Computed values

Formula, System, Method, Remark, Result
amorphous SiO2 with 4.1 OH per nm², "reaction O-H* + GeH4 → O-GeH3* + H2, 1.45 nm² cell, gas at 10 Pa", transition-state theory on optB88-vdW//r²SCAN+rVV10, r2SCAN+rVV10 missed its lab check on sticking probabilities; one patch of a glass that a learned potential made; the adsorbed and transition states count from slightly different forms of the surface; the slab has a lower form, "Arrhenius activation energy referenced to the adsorbed state at 250 °C 1.56 eV; common logarithm of the forward reaction rate coefficient (per second, from the adsorbed state) at 250 °C -3.7"
a-Si3N4 surface bearing 4.3 NH2 groups and 4.3 NH groups per nm², "reaction [CHO2]* + HfCl4 → Cl* + [CHO2]HfCl3 at a full inhibitor layer of HCOOH (bound by HCOOH + NH2* → CHO2* + NH3; 4.3 per nm²), less one molecule per cell,, surface cell area 1.16 nm², p = 10 Pa", transition-state theory on r²SCAN+rVV10, not checked against measurements; an unconfirmed saddle; its edge-sharing tetrahedra may be unusually reactive; one patch of a glass that a learned potential made; the slab has a lower form; with estimated vibrations, "Arrhenius activation energy referenced to the adsorbed state at 250 °C 1.39 eV; log10 of the first-order pre-exponential factor for reaction of the adsorbed species in s⁻¹ at 250 °C 13.1; common logarithm of the forward reaction rate coefficient (per second, from the adsorbed state) at 250 °C -0.3; log10 of the rate constant of the reverse reaction in s⁻¹ at 250 °C 6.9; log10 of the reaction probability per surface collision at 250 °C -2.6"
a-Al2O3 with 7.2 F/nm², "reaction Ru(tmm)(CO)3 → Ru(tmm)(CO)2* + CO (Ru(tmm)(CO)3 = tricarbonyl(trimethylenemethane)ruthenium), surface cell area 1.11 nm², p = 10 Pa", transition-state theory on r²SCAN+rVV10, this method missed its lab check on sticking probabilities; one patch of a glass that a learned potential made; the slab has a lower form, "Arrhenius activation energy referenced to the adsorbed state at 250 °C 1.58 eV; log10 of the first-order pre-exponential factor for reaction of the adsorbed species in s⁻¹ at 250 °C 13.0; common logarithm of the forward reaction rate coefficient (per second, from the adsorbed state) at 250 °C -2.2; log10 of the rate constant of the reverse reaction in s⁻¹ at 250 °C 10.2; log10 of the reaction probability per surface collision at 250 °C -10.4"
amorphous HfO2 with 6.7 OH per 100 Å² of surface, "reaction C4H10O3P* + H2O → BuPO3H2 + OH* at a full inhibitor layer of butylphosphonic acid (bound by BuPO3H2 + OH* → PC4H10O3* + H2O; 3.3 per nm²), surface cell area 1.19 nm², p = 10 Pa", transition-state theory on optB88-vdW//r²SCAN+rVV10, r2SCAN+rVV10 missed its lab check on layers' densities and losses; includes a rearrangement of the surface; one patch of a glass that a learned potential made; the saddle may be that of another motion, "Arrhenius activation energy referenced to the adsorbed state at 250 °C 0.86 eV; common logarithm of the forward reaction rate coefficient (per second, from the adsorbed state) at 250 °C 5.7"